[transition-state theory on r2SCAN+rVV10] single iron adatom on a bare TaC(100) surface (remark: this method missed its lab check on barriers): surface-diffusion hop rate per path, lowest-barrier direction, 25 °C = 24000 s⁻¹, surface-diffusion hop rate per path, lowest-barrier direction, 100 °C = 840000 s⁻¹, surface-diffusion hop rate per path, lowest-barrier direction, 250 °C = 4.8e+07 s⁻¹, surface-diffusion hop rate per path, lowest-barrier direction, 400 °C = 4.6e+08 s⁻¹
[transition-state theory on PBEsol with r2SCAN+rVV10's prefactor] one adsorbed Pt atom on a (110)-oriented Mo substrate compressed by 1.5% along both in-plane directions (remark: not checked against measurements): surface-diffusion hop rate per path, lowest-barrier direction, 25 °C = 110 s⁻¹, surface-diffusion hop rate per path, lowest-barrier direction, 100 °C = 11000 s⁻¹, surface-diffusion hop rate per path, lowest-barrier direction, 250 °C = 2.2e+06 s⁻¹, surface-diffusion hop rate per path, lowest-barrier direction, 400 °C = 4.1e+07 s⁻¹
[transition-state theory on r2SCAN+rVV10] one adsorbed Ni atom on a (110)-oriented Ta substrate compressed by 3% along both in-plane directions (remark: not checked against measurements): surface-diffusion hop rate per path, lowest-barrier direction, 25 °C = 23000 s⁻¹, surface-diffusion hop rate per path, lowest-barrier direction, 100 °C = 900000 s⁻¹, surface-diffusion hop rate per path, lowest-barrier direction, 250 °C = 5.8e+07 s⁻¹, surface-diffusion hop rate per path, lowest-barrier direction, 400 °C = 5.9e+08 s⁻¹
[transition-state theory on rev-vdW-DF2 with r2SCAN+rVV10's prefactor] lone Nb adatom on TiN(111) with O filling all the sites that the next N layer would occupy (remark: the same calculation in r2SCAN+rVV10 missed its lab check on barriers; an idealized termination): surface-diffusion hop rate per path, lowest-barrier direction, 25 °C = 6.3e-15 s⁻¹, surface-diffusion hop rate per path, lowest-barrier direction, 100 °C = 1.8e-09 s⁻¹, surface-diffusion hop rate per path, lowest-barrier direction, 250 °C = 0.0030 s⁻¹, surface-diffusion hop rate per path, lowest-barrier direction, 400 °C = 8.3 s⁻¹